Computed values

compound & space group & system & theory & remark & result \\
\hline
CaPd$_2$Sb & No. 62 & (110) surface, 7.8 Å thick layer & r²SCAN & - & mean nearest-neighbour distance 2.708 Å; slab thickness between the outermost nuclei 6.655 Å; shortest interatomic distance 2.604 Å \\
L12 NbRu$_3$ & No. 221 & chromium-on-ruthenium substitution (CrRu), substitution level 1/24 & HSE & - & DOS within ~0.4 eV of E$_F$ 0.704 states/eV per atom; spin polarization near E$_F$ 2.22 %; largest on-site spin moment 3.386 Bohr magnetons \\
Mg4AsSe2I & I-4 & - & SCAN0 & - & theoretical band gap 3.63 eV \\
Pb$_2$CdSe$_2$Te & No. 71 & - & optB86b-vdW & doubtful: it includes the strain energy of another functional's geometry & formation energy from the elements -0.45 eV/atom \\
Ti2MoBi & P4/mmm & neutral Ti-on-Mo antisite, 32-atom cell, from the pure elements & r²SCAN & - & formation energy -0.16 eV \\
RbGeVCl$_6$ & No. 149 & - & MACE-MPA-0+D3(BJ) (machine-learned potential) & - & mean atomic volume 30.0 A^3/atom \\
NiCu$_2$Al$_2$ & - & (010)-oriented film, ~7 Å slab cut parallel to {001} of the tetragonal parent structure, with Ga occupying the outermost Al sites & DFT-LDA & - & WF 4.76 eV \\
BaAg$_2$GaSn & No. 129 & (100) surface, 7.1 Å thick layer & vdW-DF3-opt2 & doubtful: it includes the strain energy of another functional's geometry & surface energy 0.79 J m⁻² \\
LaYAgCu & - & (110) film, about 8 Å thick, with Au for the outermost Ag & r²SCAN & - & DOS within ~0.2 eV of E$_F$ 0.826 states/eV per atom \\
LaAgSeTe & No. 166 & - & mBEEF & doubtful: it includes the strain energy of another functional's geometry & formation energy from the elements -1.35 eV/atom \\
Rh$_4$Ni & No. 139 & (001) surface, 18.2 Å thick layer & HSE & - & DOS within ~0.2 eV of E$_F$ 0.888 states/eV per atom \\
SbTeCl & P3m1 & sheet, 1 layer & TASK & - & effective mass of electrons 0.18 mₑ \\